DFT results

Zn2TiO4 (space group P4322), Sb substituting for Ti, 1 in 4 / HSE03 / calculated widest band gap in the vicinity of the Fermi level 3.018 eV / calculated electronic gap between occupied and empty levels 0.425 eV / cell spin magnetic moment 1 μ_B / largest atomic spin magnetic moment 0.594 μ_B [lab value: undoped Zn2TiO4 (cubic inverse spinel, Fd-3m): optical gap 3.56 eV (direct Tauc plot, phase assigned within multiphase powder, diffuse reflectance Tauc plot)]
chalcopyrite CdSiAs2 (space group I-42d), In substituting for Cd, 1 in 8 / r²SCAN / calculated widest band gap in the vicinity of the Fermi level 0.839 eV / calculated electronic gap between occupied and empty levels 0.000 eV [lab value: undoped CdSiAs2 (chalcopyrite, I-42d): band gap 1.55 eV (298 K, direct)]